Simulation summary

tetragonal In2Pd (I4/mcm, #140) | HSE06 (remark: without LO-TO splitting) | maximum zone-center phonon frequency (no LO-TO splitting): 191 1/cm
tetragonal Ga2BaO4 (I41/a, #88) | r2SCAN+D3(BJ)-ATM (remark: without LO-TO splitting) | maximum zone-center phonon frequency (no LO-TO splitting): 672 1/cm